According to r2SCAN+rVV10 on r2SCAN geometries, Ni interstitial in hydrogenated amorphous silicon (a-Si:H, 10 at.% H) (charge q = -1, E_F − E_VBM = E_g/2, mean of the per-cell minimum-energy sites) (remark: not checked against measurements; a learned potential made the glass; the glass settled further in some cells) has an incorporation energy with respect to bulk Ni of -0.13 eV and an E_sol (ref. free Ni atom) of -4.98 eV.
At the PBEsol on r2SCAN geometries level, Pd_Au in cubic AuAl₂ (No. 225) (remark: not checked against measurements) shows a defect formation energy of dissolved Pd, chemical potentials fixed by bulk Pd and bulk Au of -0.58 eV.